Task: estimate the PET-OMat-S (machine-learned potential) result for hcp Ni in P63/mmc (+3% uniaxial strain along [0001]).
Answer: strain energy 8.658 meV per atom and tension-positive uniaxial stress 8.479 GPa

Task: estimate the r2SCAN meta-GGA result for tetragonal Cu2AuGaSe4 in I-42m (+2% (100) biaxial strain).
Answer: strain energy 1.474 meV per atom and direction-averaged in-plane stress σ_ip (positive for tension) 0.644 GPa